Computed values

We ran our DFT code (PBE-D3) on the SiH2Cl2 molecule at 100 °C and found that its transition-state (TS) energy for the reaction on oxide is 0.39 eV, its ΔE_rxn on oxide is -0.26 eV, its log10 of the oxide selectivity is -6.06 and its log10 hole-coating exposure (Pa·s) is 1.44.

When SiMe2(NMe2)2, 200 °C is calculated with our DFT code (PBE-D3), the transition-state (TS) energy for the reaction on oxide is 0.25 eV, the ΔE_rxn on oxide is -0.68 eV and the log10 of the oxide selectivity is 8.42.

We ran our DFT code (PBE-D3) on SiHF2[N(CH3)2] at 450 °C and found that its transition-state (TS) energy for the reaction on oxide is 0.16 eV, its ΔE_rxn on oxide is -0.54 eV, its log10 of the oxide selectivity is 2.76, its log10 hole-coating exposure (Pa·s) is 3.25 and its log10 of the fractional coverage θ on the less reactive surface is -2.27.

When SiH2Me(N(C(C)(C)C)C(C)(C)C), 200 °C is calculated with our DFT code (PBE-D3), the transition-state (TS) energy for the reaction on oxide is 0.07 eV and the ΔE_rxn on oxide is -1.06 eV.

We ran PySCF (B3LYP, small basis) on SiMe(C(F)(F)C(F)(F)F)F(NMe2), 100 °C and found that its transition-state (TS) energy for the reaction on oxide is 0.36 eV, its ΔE_rxn on oxide is -0.54 eV and its log10 of the oxide selectivity is 8.79.

When BCl2(OCH3) (T = 150 °C) is calculated with B3LYP-D3(BJ), the transition-state (TS) energy for the reaction on oxide is 0.39 eV and the ΔE_rxn on oxide is -0.62 eV.

We ran PySCF (B3LYP, small basis) on SiMeEt(NCC(F)(F)F)2, 150 °C and found that its transition-state (TS) energy for the reaction on oxide is 0.70 eV, its ΔE_rxn on oxide is -0.61 eV and its log10 of the oxide selectivity is 10.8.

When Me2Ge(NMe2)2 at 120 °C is calculated with PySCF (B3LYP, small basis), the transition-state (TS) energy for the reaction on oxide is 0.13 eV, the ΔE_rxn on oxide is -0.63 eV and the log10 of the oxide selectivity is 14.3.